ScBiOS2 (space group Ima2) was studied in r2SCAN (remark: doubtful), where its average electron effective mass equals 0.35 mₑ.